Simulation summary

Compound	Space group	Case	Functional	Remark	Result
Hg₂InSe	C2/m	-	HSE06	doubtful: it includes the strain energy of another functional's geometry	formation energy -0.24 eV atom⁻¹
MnNi2Al3	P4/mmm	(110) surface, 7.9 Å film	optPBE-vdW	-	vacuum work function 4.81 eV